DFT (r2SCAN) predicts that orthorhombic Ga$_4$Ba$_3$ (#71) (remark: metallic, and in good metals electrons carry most of the heat) has a ratio of bulk to shear moduli (K/G) of 1.97, a speed of sound (longitudinal) of 3.06 km s⁻¹, a sound velocity v$_T$ (shear mode) of 1.68 km s⁻¹, a mean acoustic wave velocity of 1.87 km s⁻¹, a T$_{Debye}$ of 174 K and a κ$_{min}$ of 0.35 W/m-K.
r²SCAN+rVV10 predicts that BiThNTe2 (P4/nmm) has a shortest Th–N bond length of 2.39 angstrom and a shortest Bi–Te bond length of 2.86 angstrom.
DFT (r2SCAN) predicts that cubic PdMg$_3$Ba (#221) (remark: metallic, and in good metals electrons carry most of the heat) has a ratio of bulk to shear moduli (K/G) of 1.96, a speed of sound (longitudinal) of 4.14 km s⁻¹, a sound velocity v$_T$ (shear mode) of 2.28 km s⁻¹, a mean acoustic wave velocity of 2.54 km s⁻¹, a T$_{Debye}$ of 250 K and a κ$_{min}$ of 0.53 W/m-K.
DFT (r2SCAN) predicts that monoclinic Ga$_4$InNi (#11) has a resistivity × MFP, worst axis of 16.8 ×10⁻¹⁶ Ω m².
r²SCAN+rVV10 predicts that orthorhombic SrK$_2$Br$_4$ (#55) has an energy above the ground-state hull of 12 meV atom⁻¹, an atomization energy per atom of 3.56 eV/atom and a mass density of 3.24 g/cm³.
DFT (r2SCAN) gives orthorhombic Ga$_3$Sr$_2$ (#63) an enthalpy of formation of -0.55 eV/atom.
r²SCAN shifted to the HSE06 gap gives trigonal SnGa$_5$Y$_3$O$_{14}$ (#150) an ordinary refractive index at 589 nm of 1.88 and a refractive index at 589 nm for light polarized along c of 1.92.
DFT (r2SCAN) predicts that orthorhombic RhZr (#63) has an absorption cross section per particle volume (C$_{abs}$/V) for a small sphere immersed in water, 400 to 700 nm of 13 μm²/μm³ and an absorption cross section per particle volume (C$_{abs}$/V) for a small sphere immersed in water, 700 to 1350 nm of 5.2 μm²/μm³.